Computed values

crystal, symmetry, system, functional, result
VInO₄, I4₁/a, at the lattice parameters of LuVO₄, PBE0, computed minimum vertical band gap 3.971 eV
SnSi7, P-4m2, -, GFN1-xTB (tight binding), C44 44.80 GPa; Voigt-Reuss-Hill Poisson ratio ν_VRH 0.295; empirical Vickers hardness estimate 5.831 GPa; longitudinal sound speed in the polycrystalline material 6.838 km s⁻¹; shear sound speed (polycrystalline) 3.687 km s⁻¹; Θ_D (elastic) 430.6 K
Pt₆TeSe₅, R32, -, PBEsol, electronic density of states near the Fermi level (within about 0.4 eV) 0.526 states/eV per atom
NiCoRuTi, F-43m, -, PBEsol, electronic density of states near the Fermi level (within about 0.2 eV) 0.845 states/eV per atom; mean Fermi velocity ⟨v_F⟩ 1.561 10⁵ m/s; electron spin polarization in an energy window around E_F -65.47 %; largest on-site spin moment 1.851 Bohr magnetons
Ti₂SrBaO₆, P4/mmm, at the lattice parameters of BaSrZr₂O₆, PBEsol, average nearest-neighbour interatomic distance 2.235 angstrom; mean distance between the titanium site and the 6 closest atoms 2.081 angstrom
SnSi4C5, P3m1, -, PW91, electron effective mass m* 0.33 m_e
ZrHfCaBaO₆, F-43m, -, MACE-MPA-0 (machine-learned potential), atomic volume 14.6 Å³ per atom
SnZrSe₄, -, "2D sheet, +0.8% equibiaxial in-plane strain", PBEsol, electronic density of states near the Fermi level (within about 0.2 eV) 0.204 states/eV per atom; strain energy E_s 1.045 meV/atom; average in-plane stress (tensile positive) 0.539 N/m